DFT results

boron phosphide stacked AbA Ca on MoSSe whose S, Mo and Se planes run from the bottom up, sites labeled bottom to top, uppercase for anions and lowercase for cations, strained to the same lattice parameter; optB86b-vdW (remark: not checked against measurements; sensitive to the choice of valence shells); energy relative to AbA Bc stacking: 45.06 meV per unit cell; van der Waals gap (distance between facing atomic planes): 3.649 angstrom